Calculated properties

Crystal & System & Method & Remark & Quadrupole interaction constant C_Q of the ⁷¹Ga nucleus [MHz] \\
\hline
amorphous InGaZnO4 with a low mass density of 5.53 g cm⁻³ & Ga atom (bonded to 4 O; 3.51 Å from the defect) at an O vacancy holding one H (charge -1; as H on metal; the missing O was bonded to 1 Ga and 2 Zn; nearest metals Ga at 1.8 Å, Zn at 2.1 Å, Zn at 2.6 Å, In at 2.9 Å and Ga at 3.1 Å) & LAK on r²SCAN geometries & such values missed their lab check; a learned potential made the glass; the structure isn't a minimum in HSE06; it may ionize in a larger cell; metals trap two of the electrons, and in HSE06 such forms are almost never as stable as charge +1; includes a lasting rearrangement of the glass & -20.4 \\